| compound | symmetry | system | method | remark | result |
|---|---|---|---|---|---|
| Bi2Rh3S2 | #199 | neutral point defect Bi_i, calculated in a cell of 28 atoms | hybrid DFT (HSE06) | - | DOS within ~0.4 eV of EF 0.336 states/eV per atom |
| WNb5 | #65 | - | OFR2 | - | DOS within ~0.4 eV of EF 1.226 states/eV per atom |
| Pd4MgSb | #12 | neutral point defect Sb_Pd (next to 2 Mg, 7 Pd and 3 Sb), calculated in a cell of 36 atoms | DFT (r2SCAN) | - | DOS within ~0.4 eV of EF 0.354 states/eV per atom |
| Au3AgBi2In2 | Pmmm | - | DFT (r2SCAN) | - | DOS within ~0.4 eV of EF 0.382 states/eV per atom |
| Al4Mg8Ca | #12 | neutral point defect Ca_Mg (14-fold site), calculated in a cell of 26 atoms | r2SCAN-L | - | DOS within ~0.4 eV of EF 0.414 states/eV per atom |
| Ga3Ti10As3 | #189 | - | HSE12 | - | DOS within ~0.4 eV of EF 0.372 states/eV per atom |
| PtGe2 | #58 | point defect Zn_Pt, on 1 of 8 sublattice sites | DFT (r2SCAN) | - | DOS within ~0.4 eV of EF 0.294 states/eV per atom |
| Ti3Hf3TeS5Se6 | #143 | widely separated impurity pair | rVV10 | - | DOS within ~0.4 eV of EF 0.309 states/eV per atom |
| Pt4Zr3Si4 | #71 | - | BEEF-vdW | - | DOS within ~0.4 eV of EF 0.349 states/eV per atom |
| IrCo9 | P-6m2 | - | hybrid DFT (HSE06) | doubtful: the cell isn't fully relaxed | DOS within ~0.4 eV of EF 0.327 states/eV per atom; spin polarization near the Fermi level -14.03 %; maximum local spin moment 2.230 μ_B |
| IrPd3 | I4/mmm | neutral Pd-on-Ir antisite, 32-atom cell | BEEF-vdW | - | DOS within ~0.4 eV of EF 1.490 states/eV per atom |
| IrBa2O4 | #139 | neutral point defect Va_Ir, calculated in a cell of 35 atoms | DFT (PBEsol) | - | DOS within ~0.4 eV of EF 0.558 states/eV per atom |
| ordered ScSe0.8S0.2 | #87 | neutral point defect S_Se, calculated in a cell of 30 atoms | hybrid DFT (HSE06) | doubtful: the average over energy may be far from the value at the Fermi level itself, and can even change the other way | DOS within ~0.4 eV of EF 0.353 states/eV per atom |
| HfZrC2 | P-3m1 | neutral Zr vacancy (site 1 of 2), 36-atom cell | DFT (r2SCAN) | - | DOS within ~0.4 eV of EF 0.285 states/eV per atom |
| Al3Zn4 | #176 | - | DFT (PBEsol) | - | DOS within ~0.4 eV of EF 0.354 states/eV per atom |
| Ta2WTi2C5 | #160 | neutral point defect C_i, calculated in a cell of 40 atoms | r2SCAN+SOC | - | DOS within ~0.4 eV of EF 0.240 states/eV per atom |
| Sn3Al2Zn3N8 | #6 | point defect Ge_Sn (site 1 of 3), on 1 of 6 sublattice sites | DFT (PBEsol) | - | DOS within ~0.4 eV of EF 0.120 states/eV per atom |
| BaLaSi2 | P21/m | - | r2SCAN+SOC | - | DOS within ~0.4 eV of EF 0.652 states/eV per atom |
| Pt9AlSn2 | P4/mmm | neutral Al-on-Sn antisite, 24-atom cell | OFR2 | - | DOS within ~0.4 eV of EF 0.486 states/eV per atom |
| Sn2NiY6 | #189 | point defect Ge_Sn, on 1 of 6 sublattice sites | DFT (LDA) | - | DOS within ~0.4 eV of EF 1.355 states/eV per atom |
| ZnNiRuSc | #216 | point defect Nb_Sc, on 1 of 8 sublattice sites | HSE12s | - | DOS within ~0.4 eV of EF 0.360 states/eV per atom |
| Ca2PtAl3 | P63/mmc | - | r2SCAN+SOC | - | DOS within ~0.4 eV of EF 0.325 states/eV per atom |
| Zr3TiTe8 | C2/m | - | r2SCAN+D3(BJ) | - | DOS within ~0.4 eV of EF 0.318 states/eV per atom |
| NiPt2Fe | #123 | - | optB88-vdW | - | DOS within ~0.4 eV of EF 1.020 states/eV per atom; spin polarization near the Fermi level -51.53 %; maximum local spin moment 3.091 μ_B |